Simulation summary

cubic CoAl (cobalt aluminide) (Pm-3m), carbon atoms inserted at random interstitial positions, 6.1 per 100 host sites, ferromagnetic initial configuration by DFT-PBEsol (remark: not fully relaxed) → shortest C–C distance 2.84 Å, closest C···Al contact 1.94 Å, closest C···Co contact 1.68 Å, shortest Al–Al distance 2.61 Å, closest Al···Co contact 2.32 Å, shortest Co–Co distance 2.50 Å